Q: What does ωB97X-D3(BJ) give for gaseous SnMeF3⁻ (doublet, anion of: trifluoro(methyl)tin)?
A: The zero-point energy is 1.093 eV, the lowest normal-mode frequency (harmonic) is 60 cm-1 and the maximum harmonic vibrational wavenumber is 3166 cm-1.

Task: estimate the ωB97X-D3(BJ) result for gaseous CrO2(OH) (name: hydroxodioxochromium).
Answer: zero-point energy 0.536 eV, lowest normal-mode frequency (harmonic) 44 cm-1 and maximum harmonic vibrational wavenumber 3884 cm-1

Task: estimate the ωB97X-D3(BJ) result for gaseous TeCl2⁺ (doublet, cation of: tellurium dichloride).
Answer: zero-point energy 0.066 eV

Task: estimate the ωB97X-D3(BJ) result for gaseous HfF2Cl2 (name: dichlorodifluorohafnium).
Answer: zero-point energy 0.174 eV, lowest normal-mode frequency (harmonic) 98 cm-1 and maximum harmonic vibrational wavenumber 670 cm-1

Task: estimate the ωB97X-D3(BJ) result for gaseous MnH(CO)5 (name: pentacarbonylhydridomanganese).
Answer: zero-point energy 1.392 eV

Task: estimate the ωB97X-D3(BJ) result for gaseous Nb(NH2)2⁻ (triplet, anion of: diamidoniobium).
Answer: zero-point energy 1.262 eV, lowest normal-mode frequency (harmonic) 104 cm-1 and maximum harmonic vibrational wavenumber 3673 cm-1

Task: estimate the ωB97X-D3(BJ) result for gaseous (CF3)2CO⁺ (doublet, cation of: hexafluoroacetone).
Answer: zero-point energy 0.998 eV

Task: estimate the ωB97X-D3(BJ) result for gaseous Ga(CF3)2 (name: bis(trifluoromethyl)gallium).
Answer: zero-point energy 0.723 eV